Simulation summary

formula & symmetry & case & method & remark & result \\
\hline
CdSb-type ZnAs(001) contacted by cubic ScSb(100) & - & - & r2SCAN+rVV10 with HSE06 band edges & this method failed a lab check: a barrier's change between two metals on one substrate & φ$_{Bn}$ 0.51 eV; φ$_{Bp}$ 0.40 eV \\
Pmn21 AgCd2GaS4(100) on P3121 BiPO4(10-10) & - & - & r2SCAN+rVV10 & - & interfacial work of separation 0.90 J m⁻²; interface dipole potential step ΔV -0.04 eV \\
Zr2AuAl & I4/mmm & - & r2SCAN & - & principal component of the electric field gradient at the gold site -6.35 ×10²¹ V/m²; asymmetry parameter of the electric field gradient at Au 0.00 \\
CdTe (cadmium(II) telluride) & F$\bar{4}$3m, no. 216 & lanthanum diffusing interstitially, zinc-blende, q = +3 & r2SCAN & - & 3D migration energy barrier E$_{m}$ 0.58 eV \\
zinc blende gallium(III) antimonide & F$\bar{4}$3m, no. 216 & antimony-site vacancy (V$_\text{Sb}$) & DD-RSH-CAM & further charges may be stable & (+/−) level relative to the valence band maximum 0.34 eV; (+/−) level's depth below the conduction band minimum 0.64 eV \\
6H-SiC & P63mc & neutral Si vacancy, site 2a at 0 0 0, Si-rich & r2SCAN & - & E$_{f}$ (unrelaxed) 8.37 eV; net magnetic moment change Δμ 0.0 Bohr magnetons \\
RbC$_{6}$O$_{2}$Br$_{4}$ & P2$_{1}$2$_{1}$2$_{1}$, no. 19 & - & r2SCAN & - & NN C–O separation 1.25 angstrom; NN C–C separation 1.37 angstrom; NN C–Br separation 1.88 angstrom; NN Rb–O separation 2.86 angstrom \\
C$_{30}$H$_{36}$Cl$_{4}$Mn$_{2}$N$_{6}$ & P$\bar{1}$, no. 2 & - & r2SCAN with spin–orbit coupling & - & orbital magnetic moment of manganese with spins along [0.03 1 0.30] 0.004 Bohr magnetons; orbital magnetic moment of manganese with spins along [1 −0.35 −0.09] 0.003 Bohr magnetons \\
MnRuO$_{4}$ (manganese ruthenium oxide) & I4$_{1}$md, no. 109 & - & r2SCAN+U & - & principal component of the electric field gradient at the manganese site 2.63 ×10²¹ V/m²; asymmetry parameter of the electric field gradient at Mn 0.96; size of the Mn NMR quadrupolar coupling C$_{Q}$ 21.0 MHz; maximum manganese nuclear quadrupole resonance (NQR) frequency 5.58 MHz; principal component of the electric field gradient at the ruthenium site 13.0 ×10²¹ V/m²; asymmetry parameter of the electric field gradient at Ru 0.38 \\
Hg$_{2}$Ta$_{2}$F$_{11}$ (mercury tantalum fluoride) & C2/c, no. 15 & - & r2SCAN shifted to the HSE06 gap & - & α$_{dir}$(589 nm) 19 per μm \\
SrCa$_{2}$SnTe$_{4}$ (strontium calcium tin telluride) & P2/m, no. 10 & - & r2SCAN+rVV10 and r2SCAN & - & polaronic hole mass 2.9 m_e \\
Y-Co-Rh compound Y$_{2}$CoRh & P4/mmm, no. 123 & - & r2SCAN with spin–orbit coupling & - & Y orbital moment for magnetization along the c axis -0.007 Bohr magnetons; Rh orbital moment for magnetization along the c axis 0.023 Bohr magnetons; Y orbital magnetic moment (spin quantization axis along a) -0.006 Bohr magnetons; Rh orbital magnetic moment (spin quantization axis along a) 0.005 Bohr magnetons \\
Ba$_{4}$PdN (barium palladium nitride) & C2/m, no. 12 & - & r2SCAN+rVV10 & - & intraband plasma frequency 1.79 eV; rms Fermi velocity ⟨v_F²⟩^(1/2) 3.29 ×10⁵ m/s; resistivity–mean free path product (ρλ) 52.0 ×10⁻¹⁶ Ω m²; ω$_{p}$,min 0.68 eV; highest plasma frequency ω$_{p}$ in any direction 2.84 eV; resistivity × MFP along the best axis 21.3 ×10⁻¹⁶ Ω m² \\
C$_{24}$H$_{22}$I$_{6}$S$_{6}$ & P$\bar{1}$, no. 2 & - & r2SCAN+rVV10 shifted to the HSE06 gap & - & optical constant n at 589 nm 1.81 \\
α-quartz-type aluminum orthophosphate & - & 600 K & r2SCAN & - & a-axis lattice thermal conductivity 2.3 W/mK; κ$_{ph}$ ∥ b 2.3 W/mK; lattice thermal conductivity along [001] 4.5 W/mK \\
InTeS & P21/c & holes & HSE06 with spin–orbit coupling & - & 900 K Seebeck coefficient when doped to 1e+18 carriers per cubic centimeter 5 μV K⁻¹ \\
Fe-Rh-Ir-Pt compound FeRh$_{4}$IrPt$_{2}$ & P2/m, no. 10 & - & r2SCAN & - & asymmetry parameter of the electric field gradient at Fe 0.32; principal component of the electric field gradient at the iridium site 7.50 ×10²¹ V/m²; asymmetry parameter of the electric field gradient at Ir 0.11; size of the Ir NMR quadrupolar coupling C$_{Q}$ 148 MHz; maximum iridium nuclear quadrupole resonance (NQR) frequency 74.2 MHz \\
Sr4Ru2O9 & P321 & - & r2SCAN & With all its spins parallel, the crystal lies 169 meV per spin above this order in r2SCAN, which is far more than in the model. So its spins don't follow the model, and none of these values can be relied on & mean-field ordering temperature 111 K; Weiss constant θ -143 K; maximum spin wave speed c$_{max}$ 8.3 km s⁻¹ \\
Ni-Rh compound NiRh$_{2}$ & Immm, no. 71 & - & r2SCAN with spin–orbit coupling & - & Rh orbital moment for magnetization along the c axis 0.015 Bohr magnetons; μ$_{orb}$ of Rh (spins ∥ b) 0.026 Bohr magnetons \\
LiMn(SO$_{4}$)(OH) (lithium manganese hydroxysulfate) & P2$_{1}$/c, no. 14 & 300 K & r2SCAN+U & - & heat-capacity-weighted anharmonic phonon linewidth as a percentage of frequency 2.5 \\
Fe3Pt & Immm & - & r2SCAN & - & universal anisotropic index 1.7 \\
HgCd$_{2}$O$_{2}$Cl$_{2}$ & C2/m, no. 12 & - & r2SCAN & - & principal component of the electric field gradient at the mercury site -67.7 ×10²¹ V/m²; asymmetry parameter of the electric field gradient at Hg 0.15; size of the Hg NMR quadrupolar coupling C$_{Q}$ 634 MHz; maximum mercury nuclear quadrupole resonance (NQR) frequency 318 MHz \\
La$_{2}$PtO$_{2}$ (lanthanum platinum oxide) & I4/mmm, no. 139 & - & r2SCAN shifted to the HSE06 gap & - & optical constant n at 589 nm 2.47 \\
CsAuO$_{2}$ (cesium gold oxide) & Cmcm, no. 63 & - & r2SCAN & - & principal component of the electric field gradient at the gold site -14.3 ×10²¹ V/m²; asymmetry parameter of the electric field gradient at Au 0.68 \\
Hf-Au-Al compound HfAuAl$_{2}$ & P4/mmm, no. 123 & 197Au Mössbauer spectrum & r2SCAN & - & gold quadrupole splitting Δ 2.16 mm/s; principal component of the electric field gradient at the gold site 20.4 ×10²¹ V/m²; asymmetry parameter of the electric field gradient at Au 0.00 \\
BiGaTeO$_{6}$ & P312, no. 149 & lead replacing bismuth (Pb$_\text{Bi}$), growth conditions giving the lowest defect formation energy & r2SCAN with HSE06 band edges & - & formation energy for E$_{F}$ in the middle of the band gap 0.04 eV \\
Sc-Ir-Ga compound ScIr$_{2}$Ga$_{3}$ & Cmcm, no. 63 & 193Ir Mössbauer spectrum & r2SCAN & - & iridium quadrupole splitting Δ -2.71 mm/s; principal component of the electric field gradient at the iridium site -16.7 ×10²¹ V/m²; asymmetry parameter of the electric field gradient at Ir 0.57 \\
Mn-Pd-Au compound MnPd$_{14}$Au & P4/mmm, no. 123 & 197Au Mössbauer spectrum & r2SCAN & - & gold quadrupole splitting Δ 0.21 mm/s; principal component of the electric field gradient at the gold site 1.98 ×10²¹ V/m²; asymmetry parameter of the electric field gradient at Au 0.00 \\
CeMg2Ag4 & I4/mmm & - & r2SCAN & - & mean Bader charge on cerium atoms 1.50 e; mean Bader charge on magnesium atoms 1.48 e; mean Bader charge on silver atoms -1.12 e \\
calcium metagermanate wollastonite & - & antimony replacing germanium (Sb$_\text{Ge}$), site multiplicity 2, Wyckoff letter i, coordinates 0.23, 0.11, 0.32 & r2SCAN with HSE06 band edges & - & ΔE$_{b}$ (classical, nonradiative hole capture, q = 0) 0.31 eV \\
C15 PrMg$_{2}$(110) on SiO$_{2}$(100) [I$\bar{4}$2d] & - & - & r2SCAN+rVV10 & - & interface dipole potential step ΔV -1.33 eV \\
R-3c LaAlO3(11-20) on Fm-3m PbS(110) & - & - & r2SCAN+rVV10 with HSE06 band edges & this method missed its lab check & conduction band lineup (LaAlO$_{3}$ measured from PbS) 2.43 eV \\